{"formula": "adsorbate-free monoclinic ZrO2(-111)", "case": "etch step Br2(g) → Br (on 1 O) + Br (on 1 Zr) (Br2 breaking its Br-Br bond), supercell cross-section 1.33 nm²", "xc": "RPBE//r2SCAN+rVV10", "remark": "not checked against measurements; a lower path may exist", "E(TS) − E(adsorbed reactants) [eV]": 0.54, "E_TS (relative to separated reactants) [eV]": 0.52, "reverse barrier height [eV]": 0.11}